CoAl₂ intermetallic (space group P3̄m1, no. 164) / DFT (PBE) / net magnetic moment μ: 0.15 μB/atom
D03 Mn₃Si / DFT (PBE) (remark: doubtful) / net magnetic moment μ: 0.25 μB/atom
MnWSb₂ (manganese tungsten antimonide) (space group P3̄m1, no. 164), at 1.5 GPa / DFT (PBEsol) (remark: doubtful: it relaxed to a cell whose proportions differ from the given one's by over 8%) / net magnetic moment μ: 0.00 μB/atom
Gd₂NiGa₁₂ intermetallic (space group P4/nbm, no. 125) / PBE+U / net magnetic moment μ: 0.00 μB/atom
MgCrF₄ (magnesium chromium fluoride) (space group Cmmm, no. 65) / DFT (PBE) / net magnetic moment μ: 0.67 μB/atom
Mn₂SSe (space group P6̄m2, no. 187), uniaxially strained by +2% along [11̄00], zero transverse strain / DFT (PBEsol) / net magnetic moment μ: 0.00 μB/atom
MoReS2Se2 (space group P3m1) / DFT (PBEsol) / net magnetic moment μ: 0.04 μB/atom
CuGaCr₂Se₆ (copper gallium chromium selenide) (space group R3, no. 146), +1% [0001] uniaxial strain / r2SCAN meta-GGA / net magnetic moment μ: 0.44 μB/atom
CoAgCuAl intermetallic (space group I4̄m2, no. 119), +2% (001) biaxial strain / r²SCAN+rVV10 / net magnetic moment μ: 0.00 μB/atom
Fe₂PBr (space group P4mm, no. 99), alternating spin-up and spin-down (110) planes / PBE+D3(BJ) / net magnetic moment μ: 0.00 μB/atom
LiFeS₂ (lithium iron sulfide) (space group P3̄m1, no. 164), +5.4% [0001]/[11̄00] shear strain / DFT (PBEsol) / net magnetic moment μ: 0.24 μB/atom
GdScO3 (space group Pnma), +3% uniaxial strain along [100], other dimensions held / DFT (PBE) / net magnetic moment μ: 1.40 μB/atom
La₂MnAlO₆ (lanthanum manganese aluminum oxide) (space group C2/m, no. 12) / revPBE / net magnetic moment μ: 0.40 μB/atom
GdPt₂AgZn₂ intermetallic (space group Imm2, no. 44), -2.4% (001) biaxial strain / DFT (PBE) / net magnetic moment μ: 1.19 μB/atom
kappa-Fe₃AlC, -0.75% (110) biaxial strain / AM05 / net magnetic moment μ: 0.31 μB/atom
MnCo (space group Pm-3m), +3% biaxial strain in the (111) plane, other dimensions held / SCAN / net magnetic moment μ: 2.09 μB/atom
VWS3Se (space group P3m1), on the lattice of TaWS3Se / optB88-vdW / net magnetic moment μ: 0.11 μB/atom
Mn3CoAg3O8 (space group P-1) / PBE+U / net magnetic moment μ: 0.87 μB/atom
R-phase BiFeO₃ / PBEsol+U / net magnetic moment μ: 0.00 μB/atom [lab value: BiFeO3 (perovskite): saturation moment per atom 0.01 μB (in a saturating field, 5 K, weak ferromagnetism of canted antiferromagnet, epitaxial film, SQUID magnetometry)]
CoPtNi₂Al₄ intermetallic (space group I4/mmm, no. 139), under biaxial strain of -1.5% in the (001) plane, other dimensions fixed / DFT (PBE) / net magnetic moment μ: 0.11 μB/atom
Hf₅V₄Fe₁₁ intermetallic (space group I4/m, no. 87) / DFT (PBE) / net magnetic moment μ: 0.38 μB/atom
Fe₈Co₇Ni intermetallic (space group P4/mmm, no. 123) / WC / net magnetic moment μ: 2.23 μB/atom
α′-CoFe / r2SCAN meta-GGA / net magnetic moment μ: 2.39 μB/atom [lab value: saturation moment per atom 2.5 μB (ordered CsCl type, 298 K, atomically ordered, approximate value)]
Re₃Fe₃Pt₂ intermetallic (space group Amm2, no. 38), uniaxially strained by -4.5% along [001], zero transverse strain / DFT (PBE) / net magnetic moment μ: 0.42 μB/atom